compound	space group	functional	result	experimental value
Bi2Se3	Fddd	r2SCAN+rVV10	crystallographic density Dx 7.08 g/cm^3; energy relative to competing phases 26 meV per atom; E_coh 3.05 eV atom⁻¹	Bi2Se3 (R-3m): cohesive energy 2.62 eV per atom (heats of formation); Bi2Se3 (tetradymite, R-3m): density 7.51 g/cm³
intermetallic NaPdZn	P4122	r2SCAN meta-GGA	crystallographic density Dx 6.20 g/cm^3; E_coh 2.55 eV atom⁻¹; electronic DOS g(EF) 0.30 per eV per atom	-